DFT results

crystal	space group	case	theory	remark	result
(101) surface of α-cristobalite SiO$_{2}$ with a single-silanol density of 4.9 nm⁻²	-	F atom (in C2F4; bonded to C; one of 4 alike) of reacted C2F4 (turned into C2HF4O (with OH from the slab, on Si)), coverage 0.61 × 10¹⁴ cm⁻²	r2SCAN on r2SCAN+rVV10 geometries	other products may be lower	Bader atomic charge q(F) in the electronic ground state -0.65 e; q$_{Bader}$(F) with the core hole (hole charge included) 0.07 e; change in adsorbate Bader electron population from the ground state to the core-hole state (overestimates electron transfer) 0.21; spread of the F 1s initial-state shifts across like atoms (highest minus lowest) 0.33 eV
amorphous In-Ga-Zn oxide (In:Ga:Zn = 5:1:6)	-	O atom (bonded to 3 In and 1 Zn; 2.65 Å from the defect) at an O vacancy (charge 0; the missing O was bonded to 1 In and 3 Zn; nearest metals In at 1.5 Å, Zn at 1.5 Å, Zn at 2.4 Å, Zn at 2.9 Å and In at 3.5 Å)	LAK on r2SCAN geometries	such values missed their lab check; a learned potential made the glass; it may ionize in a larger cell; the sign means little, as η is near 1	¹⁷O quadrupolar coupling constant C_Q -1.52 MHz
CH$_{3}$CH$_{2}$CH$_{2}$CH$_{2}$ on Si-terminated hexagonal MoSi$_{2}$(10$\bar{1}$1)	-	-	rev-vdW-DF2	-	net Bader charge of the adsorbate -0.61 e; ΔΦ (after minus before adsorption) at one adsorbate per 1.07 nm² -0.46 eV; highest harmonic wavenumber of the adsorbate 3004 1/cm
gaseous V(OMe)	-	name: methoxovanadium	ωB97M-V//ωB97X-D3(BJ)	not checked against measurements	vertical ionisation energy (VIE) 6.62 eV; IE_ad 6.41 eV; electron affinity (vertical) 0.69 eV; AEA 0.75 eV; vertical electron detachment energy of the anion 0.77 eV
CNH$_{2}$ adsorbed on the (010) surface of ScSi with mixed Sc/Si termination (lattice parameters c < a < b)	-	-	r2SCAN+rVV10//rev-vdW-DF2	the same calculation in rev-vdW-DF2 missed its lab check; the program warned about an electronic state	E$_{form}$ (ref. CH$_{4}$(g), NH$_{3}$(g), H$_{2}$(g)) 1.96 eV
CCHCHCC adsorbed on Mo(111)	-	-	r2SCAN+rVV10//rev-vdW-DF2	the same calculation in rev-vdW-DF2 missed its lab check	formation energy ΔE$_{f}$ with respect to gaseous CH$_{4}$ and H$_{2}$ 4.87 eV
PH$_{2}$(a) → PH(a) + H(a) on the Si-terminated (111) face of CoSi$_{2}$	-	-	optB88-vdW//rev-vdW-DF2	not checked against measurements	Δ$_{r}$E for separately adsorbed species -0.18 eV
wurtzite AlN with In on 16.7% of the cation sites	-	(0001) film at +1% biaxial strain, one quasi-random Al40In8N48 cell	r²SCAN	the same calculation in r2SCAN+rVV10 missed its lab check	piezoelectric coupling coefficient k$_{t}$^2 7.0 %
reaction [Ga(H$_{2}$O)$_{6}$]³⁺ + C$_{2}$H$_{7}$NO ⇌ [Ga(C$_{2}$H$_{7}$NO)(H$_{2}$O)$_{4}$]³⁺ + 2 H$_{2}$O in aqueous solution	-	ligand, in any protonation state: ethanolamine	ωB97M-V/SMD//B3LYP-D4 with 12 explicit outer waters plus a DLPNO-CCSD(T) correction found without them	the same calculation in ωB97M-V/SMD missed its lab check; the method's mean absolute error on like measurements is 2.3 log units	binding constant expressed as log10 K at 25 °C 8.8
CH2C(C)CCCH adsorbed on Ru(10-15)	-	-	rev-vdW-DF2	this method missed its lab check	formation energy ΔE$_{f}$ with respect to gaseous CH$_{4}$ and H$_{2}$ 5.79 eV
α-GeSe	-	As interstitial defect	HSE	this charge state isn't settled	nearest-neighbour distance d$_{NN}$ of As (neighbour: Se), charge +1 2.46 Å; nearest-neighbour distance d$_{NN}$ of As (neighbour: Se), charge -1 2.30 Å
amorphous mixed oxide of indium, gallium and zinc in the atomic proportions 4:2:3	-	mean spectrum of 8 random O atoms, sample 4, generated by quenching, no defect introduced, smeared by 1 eV, energy axis anchored to the peak position measured for ZnO	r2SCAN with half a core hole	such values missed their lab check; a learned potential made the glass	oxygen K-edge photoabsorption onset (defined by σ reaching 0.25 Mb) 531.63 eV; normalized first moment of the O K-edge XAS spectrum over 528–548 eV 538.84 eV; photon energy hν of the single maximum in the O K-edge photoabsorption cross-section 537.6 eV
amorphous In-Ga-Zn oxide (In:Ga:Zn = 1:2:1)	-	Zn atom (bonded to 4 O at 1.90 to 2.00 Å), defect-free, quenched sample 2	HSE06 on r2SCAN geometries	such values missed their lab check; a learned potential made the glass	electric quadrupole interaction constant C_Q(⁶⁷Zn) -20.2 MHz
gaseous SeCl	-	name: selenium monochloride	ωB97M-V//ωB97X-D3(BJ)	-	Se 4p contribution to the orbital occupied by the extra electron at the optimized anion geometry 90 %; Cl 3p contribution to the orbital occupied by the extra electron at the optimized anion geometry 9 %; r$_{rms}$ of the extra electron's orbital in the relaxed anion 1.6 Å
amorphous InGaZnO4 of low density (5.53 g/cm³)	-	Ga atom (bonded to 4 O; 3.05 Å from the defect) at an O vacancy holding one H (charge +1; as H on metal; the missing O was bonded to 3 Ga and 1 Zn; nearest metals Ga at 2.1 Å, Zn at 2.2 Å, Ga at 2.4 Å, Ga at 2.5 Å and Ga at 3.1 Å)	r²SCAN	such values missed their lab check; a learned potential made the glass; the structure isn't a minimum in HSE06	C_Q(⁷¹Ga) 14.5 MHz; electric-field-gradient (EFG) asymmetry η 0.49
Sn substituting for Ni at the Σ3 (112)[1-10] symmetric tilt grain boundary in CsCl-type NiAl	-	substituting on the most open Ni site, one solute atom per 0.80 nm²	r²SCAN	not checked against measurements	E$_{seg}$ relative to a substitutional site in bulk NiAl (negative if bound) -0.51 eV
a 4-atom Au cluster on bare Si(100), with buckled dimers (p(2×2))	-	lowest form found, unreacted with the surface	r2SCAN+rVV10	this method missed its lab check; rests on an intact structure that is metastable against reacting with the surface	formation energy per atom relative to the bulk metal 0.09 eV; binding energy per atom relative to free atoms (positive = bound) 3.73 eV; E$_{frag}$ (2 + 2 atoms, fragments adsorbed) -0.34 eV
Σ19 [1$\bar{1}$0](331) symmetric tilt boundary in CsCl-type RuAl	-	-	r²SCAN	not checked against measurements	work of separation of the interface 3.61 J/m^2
metathesis reaction MoO$_{2}$Br$_{2}$ + SiH(CH$_{3}$)$_{3}$ → MoH(O)$_{2}$Br + SiBr(CH$_{3}$)$_{3}$ in the gas phase	-	-	transition-state theory with Eckart tunneling on ωB97M-V//ωB97X-D3(BJ)	not checked against measurements	log10 k$_{HPL}$ at 100 °C (k in cm³/molecule/s) -26.2; log10 k$_{HPL}$ at 200 °C (k in cm³/molecule/s) -23.9; log10 k$_{HPL}$ at 300 °C (k in cm³/molecule/s) -22.3; log10 k$_{HPL}$ at 400 °C (k in cm³/molecule/s) -21.2
TiN(100) (clean surface)	-	MoCl5 adsorbed on a full inhibitor layer of trimethoxy(phenyl)silane (bound by SiPh(OMe)3 → SiC8H11O2* + CH3O*; 1.1 per nm²), cell footprint 1.78 nm², gas pressure set to 10 Pa	transition-state theory on optB88-vdW//r2SCAN+rVV10	not checked against measurements; its electronic state is in doubt; with estimated vibrations	lg θ$_{eq}$ for molecular adsorption at 400 °C, with no reactions considered 0.0
CF$_{2}$O* dissociation to CFO* + F* at the (110) surface of tungsten	-	-	rev-vdW-DF2	not checked against measurements	Δ$_{r}$E for separately adsorbed species -1.92 eV
monoclinic ZrO$_{2}$ in P21/c symmetry with an Ce fraction of 6.25% on the cation sites, dopants occupying neighbouring cation planes in turn, the planes normal to c of the polar phase	-	Zr$_{30}$Ce$_{2}$O$_{64}$ supercell, zero stress	r²SCAN	not checked against measurements	relative energy with respect to the ferroelectric Pca2_1 phase -35.4 meV per formula unit
Al(C2H5)Cp adsorbed on Al-terminated Al3Ti(110)	-	-	rev-vdW-DF2	-	nearest-neighbour Al_ads–Ti_surf distance 2.73 Å; nearest-neighbour distance from adsorbate Al to surface Al 2.77 Å; nearest-neighbour C_ads–Al_surf distance 2.38 Å; longest Al–C bond in the adsorbed species 2.26 Å; longest C–C bond in the adsorbed species 1.54 Å
free-standing (011) slab of polar orthorhombic (Pca21) Hf$_{0.5}$Zr$_{0.5}$O$_{2}$ with 8 cation layers	-	c-axis polarization, plane-by-plane Hf/Zr alternation, top and bottom each with 3 × (2 F in place of one O) per 37 Å² cell	r2SCAN on r2SCAN+rVV10 geometries	not checked against measurements; includes the effect of the field from its faces' net charge; rough, as the bare film leaves this phase	reaction energy ΔE$_{r}$ of the pristine film with HF, releasing H$_{2}$O, per O replaced by 2 F (negative if favourable) -1.753 eV
zincblende SiGe	F$\bar{4}$3m, No. 216	B at the Si position paired with a Si vacancy, an ordered alloy, charge -1, spin 1, about Cs symmetry, nucleus: Si with 4 Ge at 2.40 to 2.41 Å, 9.67 Å from the atom with the most spin, mean of 2 alike	HSE	the isotropic part lacks core polarization	²⁹Si a$_{iso}$ -5.43 MHz; silicon-29 dipolar hyperfine coupling constant (A∥ − A$_{iso}$)/2 -1.16 MHz
amorphous Ta2O5	-	one H2 molecule, at one cell's lowest site, centred 2.59 Å from the nearest atom of the undisturbed glass, closest contact H to O 2.36 Å	r2SCAN on r2SCAN+rVV10 geometries	not checked against measurements; a learned potential made the glass	gas insertion energy E$_{ins}$ (w.r.t. the free gas, negative for binding) 0.03 eV
monoclinic HfO$_{2}$	P2$_{1}$/c, No. 14	Ta at the Hf position, charge 0, spin 1/2, about C1 symmetry, nucleus: O with 2 Hf at 2.04 to 2.14 Å and 1 Ta at 2.05 Å, 2.05 Å from the atom with the most spin	HSE	the sign means little, as η is near 1	¹⁷O nuclear quadrupole coupling e²Qq/h -1.50 MHz; EFG asymmetry (V$_{xx}$ − V$_{yy}$)/V$_{zz}$ 0.91
the gas-phase dissociative electron attachment e⁻ + RhS → Rh + S⁻	-	-	r2SCAN-D4//ωB97X-D3(BJ)	not checked against measurements; a ground state's spin is unsure; an atom's spin-orbit lowering may be too small	thermodynamic threshold (T = 0 K) 1.68 eV
the gas-phase dissociative ionization e⁻ + SnCl3(O2CH) → SnCl3⁺ + O2CH + 2 e⁻	-	-	PBE0-D3(BJ)//ωB97X-D3(BJ)	not checked against measurements	thermodynamic threshold (T = 0 K) 12.07 eV
dissociative electron attachment to gas-phase BH$_{2}$F yielding F⁻ and BH$_{2}$	-	-	B2GP-PLYP-D3(BJ)//ωB97X-D3(BJ)	not checked against measurements	thermodynamic threshold (T = 0 K) 3.86 eV
gas-phase reaction Mo(thd)3 → Mo(thd)2 + thd	-	thd: 2,2,6,6-tetramethyl-3,5-heptanedionato	PBE0-D3(BJ)	-	reactant Mo-O distance to the leaving group 2.058 Å; total WMBO to the leaving ligand 0.90; Σq_Bader over the atoms of the leaving ligand, reactant state -0.70 e; electronic dissociation energy to frozen fragments 599 kJ/mol
a Si dangling bond (backed by three C) near the interface of SiO2 on 4H-SiC(1-100)	-	0.3 Å into the 4H-SiC from interface 2, total charge 0, reaction: Si• + H2 → Si-H + H	r²SCAN	one path at one site in one model; the same calculation in HSE06 missed its lab check	energy of the initial state with respect to the neutral dangling bond plus free H$_{2}$ 0.12 eV; energy of the separated products relative to the separated reactants 0.87 eV